reduced-density amorphous InGaZnO$_{4}$ (ρ = 4.75 g cm⁻³), O atom (bonded to 2 In and 1 Zn; 3.50 Å from the defect) at an O vacancy holding two H (charge +2; as one H on metal and a hydroxyl; the missing O was bonded to 1 In and 3 Zn; nearest metals Zn at 1.9 Å, In at 1.9 Å, Zn at 2.0 Å, Zn at 3.1 Å and Zn at 3.2 Å) | r²SCAN (remark: not checked against measurements; a learned potential made the glass; without the cell's charged background, about 0.2 eV higher per unit of positive charge; with the core hole its sign may differ) | O 1s XPS binding energy shift (initial-state approximation) referenced to the mean of all O sites in the defect-free film: -0.10 eV | O 1s binding energy shift without final-state effects, relative to the same atom in the absence of the defect: 0.18 eV
amorphous In-Ga-O with In:Ga = 1:5, O vacancy holding one H (charge -1; with two electrons trapped on metals) | r²SCAN (remark: not checked against measurements; a learned potential made the glass; without the cell's charged background, about 0.2 eV higher per unit of positive charge; with the core hole its sign may differ; some sites include a lasting rearrangement of the glass; most sites are probably less stable than at charge +1) | initial-state O 1s core-electron binding energy shift (ΔCEBE) from the same atoms in the defect-free host, averaged over O within 4 Å of the defect, mean of 6 sites sampled: -0.09 eV | O 1s core-level shift ΔE$_{B}$ in the initial-state approximation, averaged over all O within 4 Å of the defect and referenced to those atoms without the defect (lowest value among 6 sites): -0.21 eV | ΔBE(O 1s) (initial state, with defect minus without for the same atoms, mean over O at r ≤ 4 Å from the defect, max over 6 sites): 0.08 eV
amorphous In-Ga-O with In:Ga = 1:1, O atom (bonded to 2 In and 1 Ga; 3.95 Å from the defect) at an O vacancy holding one H (charge -1; as H on metal; the missing O was bonded to 1 In and 2 Ga; nearest metals Ga at 1.9 Å, Ga at 2.0 Å, In at 2.2 Å, In at 3.1 Å and Ga at 3.2 Å) | r²SCAN (remark: not checked against measurements; a learned potential made the glass; it may ionize in a larger cell; metals trap two of the electrons, and in HSE06 such forms are almost never as stable as charge +1; without the cell's charged background, about 0.2 eV higher per unit of positive charge; with the core hole its sign may differ) | O 1s XPS binding energy shift (initial-state approximation) referenced to the mean of all O sites in the defect-free film: -0.21 eV | O 1s binding energy shift without final-state effects, relative to the same atom in the absence of the defect: 0.01 eV
In-Ga-Zn oxide (amorphous, 1:3:6 metal atomic ratio), O atom (bonded to 4 Zn; 3.03 Å from the defect) at an O vacancy holding two H (charge +2; as one H on metal and a hydroxyl; the missing O was bonded to 1 In, 1 Ga and 2 Zn; nearest metals Ga at 1.9 Å, Zn at 2.0 Å, Zn at 2.2 Å, In at 3.1 Å and Ga at 3.5 Å) | r²SCAN (remark: not checked against measurements; a learned potential made the glass; without the cell's charged background, about 0.2 eV higher per unit of positive charge; with the core hole its sign may differ) | O 1s XPS binding energy shift (initial-state approximation) referenced to the mean of all O sites in the defect-free film: 0.50 eV | O 1s binding energy shift without final-state effects, relative to the same atom in the absence of the defect: 0.33 eV
Ga$_{2}$O$_{3}$ with an amorphous structure, O atom (bonded to 3 Ga; 2.71 Å from the defect) at an O vacancy holding one H (charge -1; as H on metal; the missing O was bonded to 3 Ga; nearest metals Ga at 1.7 Å, Ga at 1.8 Å, Ga at 2.5 Å, Ga at 3.0 Å and Ga at 3.7 Å) | r²SCAN (remark: not checked against measurements; a learned potential made the glass; metals trap two of the electrons, and in HSE06 such forms are almost never as stable as charge +1; without the cell's charged background, about 0.2 eV higher per unit of positive charge; with the core hole its sign may differ) | O 1s XPS binding energy shift (initial-state approximation) referenced to the mean of all O sites in the defect-free film: -0.19 eV | O 1s binding energy shift without final-state effects, relative to the same atom in the absence of the defect: -0.22 eV
amorphous In-Zn-O with In:Zn = 1:3, O atom (bonded to 2 In and 2 Zn; to 3 In and 2 Zn without the defect; 2.79 Å from the defect) at an O vacancy holding one H (charge -1; as H on metal; the missing O was bonded to 3 In and 1 Zn; nearest metals In at 1.7 Å, Zn at 2.0 Å, Zn at 2.2 Å, Zn at 2.7 Å and Zn at 3.0 Å) | r²SCAN (remark: not checked against measurements; a learned potential made the glass; it may ionize in a larger cell; metals trap two of the electrons, and in HSE06 such forms are almost never as stable as charge +1; without the cell's charged background, about 0.2 eV higher per unit of positive charge; with the core hole its sign may differ) | O 1s XPS binding energy shift (initial-state approximation) referenced to the mean of all O sites in the defect-free film: 0.04 eV | O 1s binding energy shift without final-state effects, relative to the same atom in the absence of the defect: 0.10 eV
amorphous In-Ga-Zn oxide (In:Ga:Zn = 3:2:1), O atom (bonded to 3 In; 3.03 Å from the defect) at an O vacancy holding one H (charge -1; as H on metal; the missing O was bonded to 2 In, 1 Ga and 1 Zn; nearest metals Ga at 2.1 Å, In at 2.1 Å, Zn at 2.4 Å, In at 2.5 Å and In at 3.6 Å) | r²SCAN (remark: not checked against measurements; a learned potential made the glass; metals trap two of the electrons, and in HSE06 such forms are almost never as stable as charge +1; includes a lasting rearrangement of the glass; without the cell's charged background, about 0.2 eV higher per unit of positive charge; with the core hole its sign may differ) | O 1s XPS binding energy shift (initial-state approximation) referenced to the mean of all O sites in the defect-free film: -0.62 eV | O 1s binding energy shift without final-state effects, relative to the same atom in the absence of the defect: -0.33 eV
In-Ga-Zn oxide (amorphous, 3:1:1 metal atomic ratio), O atom (bonded to 3 In and 1 Zn; 3.44 Å from the defect) at interstitial H (charge -1; as H on metal; nearest metals In at 1.7 Å, In at 2.1 Å, In at 3.1 Å, In at 3.5 Å and Ga at 4.0 Å) | r²SCAN (remark: not checked against measurements; a learned potential made the glass; usually not the lowest form at this charge; includes a lasting rearrangement of the glass; without the cell's charged background, about 0.2 eV higher per unit of positive charge; with the core hole its sign may differ) | O 1s XPS binding energy shift (initial-state approximation) referenced to the mean of all O sites in the defect-free film: -0.02 eV | O 1s binding energy shift without final-state effects, relative to the same atom in the absence of the defect: 0.07 eV
amorphous In-Ga-Zn oxide (In:Ga:Zn = 1:4:1), O atom (bonded to 3 Ga; 3.17 Å from the defect) at an O vacancy holding one H (charge +1; as H on metal; the missing O was bonded to 1 In and 2 Ga; nearest metals Zn at 2.0 Å, In at 2.3 Å, Ga at 2.7 Å, Ga at 3.1 Å and Ga at 3.4 Å) | r²SCAN (remark: not checked against measurements; a learned potential made the glass; includes a lasting rearrangement of the glass; without the cell's charged background, about 0.2 eV higher per unit of positive charge; with the core hole its sign may differ) | O 1s XPS binding energy shift (initial-state approximation) referenced to the mean of all O sites in the defect-free film: 0.91 eV | O 1s binding energy shift without final-state effects, relative to the same atom in the absence of the defect: -0.04 eV
In-Ga-Zn oxide (amorphous, 1:3:2 metal atomic ratio), O atom (neighbours Ga at 1.95 Å (which has 5 O), Zn at 1.96 Å (4 O), Zn at 2.00 Å (4 O), In at 2.20 Å (5 O)), pristine structure from quench run 3 | r²SCAN (remark: not checked against measurements; a learned potential made the glass) | O 1s XPS binding energy shift (initial-state approximation) referenced to the mean of all O sites in the defect-free film: 0.08 eV
In-Ga-Zn oxide (amorphous, 3:1:2 metal atomic ratio), O atom (bonded to 2 In and 1 Ga; 3.08 Å from the defect) at interstitial H (charge +1; as a hydroxyl; nearest metals Zn at 2.4 Å, In at 2.5 Å, In at 2.7 Å, Ga at 3.0 Å and In at 3.0 Å) | r²SCAN (remark: not checked against measurements; a learned potential made the glass; without the cell's charged background, about 0.2 eV higher per unit of positive charge; with the core hole its sign may differ) | O 1s XPS binding energy shift (initial-state approximation) referenced to the mean of all O sites in the defect-free film: -0.31 eV | O 1s binding energy shift without final-state effects, relative to the same atom in the absence of the defect: 0.14 eV
amorphous In-Zn oxide (In:Zn = 1:5), O atom (bonded to 4 Zn; 2.83 Å from the defect) at an O vacancy holding one H (charge +1; as H on metal; the missing O was bonded to 1 In and 3 Zn; nearest metals Zn at 1.9 Å, Zn at 2.0 Å, In at 2.4 Å, Zn at 2.8 Å and Zn at 3.1 Å) | r²SCAN (remark: not checked against measurements; a learned potential made the glass; without the cell's charged background, about 0.2 eV higher per unit of positive charge; with the core hole its sign may differ) | O 1s XPS binding energy shift (initial-state approximation) referenced to the mean of all O sites in the defect-free film: -0.37 eV | O 1s binding energy shift without final-state effects, relative to the same atom in the absence of the defect: 0.03 eV
amorphous Ga-Zn oxide (Ga:Zn = 5:1), O atom (bonded to 3 Ga; 2.90 Å from the defect) at interstitial H (charge +1; as a hydroxyl; nearest metals Ga at 2.5 Å, Zn at 2.6 Å, Ga at 2.8 Å, Ga at 3.4 Å and Zn at 3.5 Å) | r²SCAN (remark: not checked against measurements; a learned potential made the glass; includes a lasting rearrangement of the glass; without the cell's charged background, about 0.2 eV higher per unit of positive charge; with the core hole its sign may differ) | O 1s XPS binding energy shift (initial-state approximation) referenced to the mean of all O sites in the defect-free film: 0.58 eV | O 1s binding energy shift without final-state effects, relative to the same atom in the absence of the defect: 0.11 eV
In-Ga-Zn oxide (amorphous, 10:1:1 metal atomic ratio), O atom (bonded to 4 In; 3.56 Å from the defect) at an O vacancy (charge +2; the missing O was bonded to 3 In; nearest metals In at 2.4 Å, In at 2.6 Å, In at 2.9 Å, In at 2.9 Å and Zn at 3.2 Å) | r²SCAN (remark: not checked against measurements; a learned potential made the glass; without the cell's charged background, about 0.2 eV higher per unit of positive charge; with the core hole its sign may differ) | O 1s XPS binding energy shift (initial-state approximation) referenced to the mean of all O sites in the defect-free film: 0.40 eV | O 1s binding energy shift without final-state effects, relative to the same atom in the absence of the defect: 0.13 eV
amorphous In-Ga-O with In:Ga = 3:1, O atom (bonded to 1 In and 2 Ga; 3.20 Å from the defect) at an O vacancy (charge 0; the missing O was bonded to 2 In and 1 Ga; nearest metals Ga at 1.6 Å, In at 2.0 Å, In at 2.6 Å, In at 2.9 Å and In at 3.7 Å) | r²SCAN (remark: not checked against measurements; a learned potential made the glass; with the core hole its sign may differ) | O 1s XPS binding energy shift (initial-state approximation) referenced to the mean of all O sites in the defect-free film: -0.33 eV | O 1s binding energy shift without final-state effects, relative to the same atom in the absence of the defect: -0.13 eV
amorphous In-Ga oxide (In:Ga = 1:2), O atom (bonded to 1 In and 2 Ga; 3.01 Å from the defect) at interstitial H (charge -1; as H on metal; nearest metals Ga at 1.5 Å, Ga at 2.1 Å, In at 2.8 Å, Ga at 2.8 Å and In at 2.9 Å) | r²SCAN (remark: not checked against measurements; a learned potential made the glass; usually not the lowest form at this charge; without the cell's charged background, about 0.2 eV higher per unit of positive charge; with the core hole its sign may differ) | O 1s XPS binding energy shift (initial-state approximation) referenced to the mean of all O sites in the defect-free film: -0.09 eV | O 1s binding energy shift without final-state effects, relative to the same atom in the absence of the defect: -0.24 eV
amorphous In-Ga-Zn oxide (In:Ga:Zn = 2:1:2), O atom (bonded to 3 In; 3.40 Å from the defect) at an O vacancy holding one H (charge +1; as H on metal; the missing O was bonded to 3 In and 1 Ga; nearest metals Ga at 1.9 Å, In at 2.2 Å, In at 2.4 Å, In at 2.5 Å and Ga at 3.4 Å) | r²SCAN (remark: not checked against measurements; a learned potential made the glass; without the cell's charged background, about 0.2 eV higher per unit of positive charge; with the core hole its sign may differ) | O 1s XPS binding energy shift (initial-state approximation) referenced to the mean of all O sites in the defect-free film: 0.00 eV | O 1s binding energy shift without final-state effects, relative to the same atom in the absence of the defect: 0.15 eV
In-Ga-Zn oxide (amorphous, 2:1:3 metal atomic ratio), O atom (bonded to 1 In and 3 Zn; 3.30 Å from the defect) at an O vacancy holding one H (charge +1; as H on metal; the missing O was bonded to 1 In and 2 Zn; nearest metals Zn at 2.0 Å, Zn at 2.2 Å, In at 2.5 Å, Zn at 3.0 Å and In at 3.1 Å) | r²SCAN (remark: not checked against measurements; a learned potential made the glass; without the cell's charged background, about 0.2 eV higher per unit of positive charge; with the core hole its sign may differ) | O 1s XPS binding energy shift (initial-state approximation) referenced to the mean of all O sites in the defect-free film: 0.04 eV | O 1s binding energy shift without final-state effects, relative to the same atom in the absence of the defect: 0.06 eV
In-Ga-Zn oxide (amorphous, 2:2:1 metal atomic ratio), O atom (bonded to 2 In and 2 Zn; 2.77 Å from the defect) at interstitial H (charge +1; as a hydroxyl; nearest metals Zn at 2.5 Å, Zn at 2.7 Å, Ga at 2.8 Å, In at 2.8 Å and In at 2.9 Å) | r²SCAN (remark: not checked against measurements; a learned potential made the glass; without the cell's charged background, about 0.2 eV higher per unit of positive charge; with the core hole its sign may differ) | O 1s XPS binding energy shift (initial-state approximation) referenced to the mean of all O sites in the defect-free film: -0.06 eV | O 1s binding energy shift without final-state effects, relative to the same atom in the absence of the defect: 0.07 eV
In-Ga-Zn oxide (amorphous, 1:1:2 metal atomic ratio), O atom (bonded to 4 Zn; 2.92 Å from the defect) at interstitial H (charge +1; as a hydroxyl; nearest metals Zn at 2.5 Å, Zn at 2.6 Å, In at 2.8 Å, Zn at 2.8 Å and Zn at 2.9 Å) | r²SCAN (remark: not checked against measurements; a learned potential made the glass; without the cell's charged background, about 0.2 eV higher per unit of positive charge; with the core hole its sign may differ) | O 1s XPS binding energy shift (initial-state approximation) referenced to the mean of all O sites in the defect-free film: 0.12 eV | O 1s binding energy shift without final-state effects, relative to the same atom in the absence of the defect: 0.07 eV
amorphous In-Zn oxide (In:Zn = 1:1), O atom (bonded to 3 In and 1 Zn; 2.95 Å from the defect) at interstitial H (charge -1; as H on metal; nearest metals In at 1.8 Å, Zn at 2.3 Å, Zn at 2.7 Å, Zn at 2.9 Å and Zn at 3.0 Å) | r²SCAN (remark: not checked against measurements; a learned potential made the glass; usually not the lowest form at this charge; includes a lasting rearrangement of the glass; without the cell's charged background, about 0.2 eV higher per unit of positive charge; with the core hole its sign may differ) | O 1s XPS binding energy shift (initial-state approximation) referenced to the mean of all O sites in the defect-free film: -0.26 eV | O 1s binding energy shift without final-state effects, relative to the same atom in the absence of the defect: 0.04 eV
In-Ga-Zn oxide (amorphous, 5:1:6 metal atomic ratio), O atom (bonded to 1 Ga and 3 Zn; 2.92 Å from the defect) at interstitial H (charge +1; as a hydroxyl; nearest metals Zn at 2.6 Å, Zn at 2.6 Å, In at 2.6 Å, Zn at 2.8 Å and Zn at 2.8 Å) | r²SCAN (remark: not checked against measurements; a learned potential made the glass; includes a lasting rearrangement of the glass; without the cell's charged background, about 0.2 eV higher per unit of positive charge; with the core hole its sign may differ) | O 1s XPS binding energy shift (initial-state approximation) referenced to the mean of all O sites in the defect-free film: 1.11 eV | O 1s binding energy shift without final-state effects, relative to the same atom in the absence of the defect: 0.04 eV
In-Ga-Zn oxide (amorphous, 4:2:3 metal atomic ratio), O atom (bonded to 2 In and 2 Zn; 3.31 Å from the defect) at interstitial H (charge -1; as a hydroxyl; nearest metals Zn at 2.4 Å, In at 2.6 Å, In at 2.6 Å, In at 3.0 Å and In at 3.0 Å) | r²SCAN (remark: not checked against measurements; a learned potential made the glass; it may ionize in a larger cell; metals trap two of the electrons, and in HSE06 such forms are almost never as stable as charge +1; includes a lasting rearrangement of the glass; without the cell's charged background, about 0.2 eV higher per unit of positive charge; with the core hole its sign may differ) | O 1s XPS binding energy shift (initial-state approximation) referenced to the mean of all O sites in the defect-free film: -0.32 eV | O 1s binding energy shift without final-state effects, relative to the same atom in the absence of the defect: -0.27 eV
In-Ga-Zn oxide (amorphous, 1:1:4 metal atomic ratio), O atom (bonded to 1 In, 2 Ga and 1 Zn; 2.97 Å from the defect) at an O vacancy (charge +2; the missing O was bonded to 1 In and 3 Zn; nearest metals In at 1.6 Å, Zn at 2.5 Å, Zn at 2.5 Å, Zn at 2.7 Å and Ga at 3.0 Å) | r²SCAN (remark: not checked against measurements; a learned potential made the glass; without the cell's charged background, about 0.2 eV higher per unit of positive charge; with the core hole its sign may differ) | O 1s XPS binding energy shift (initial-state approximation) referenced to the mean of all O sites in the defect-free film: 0.50 eV | O 1s binding energy shift without final-state effects, relative to the same atom in the absence of the defect: 0.23 eV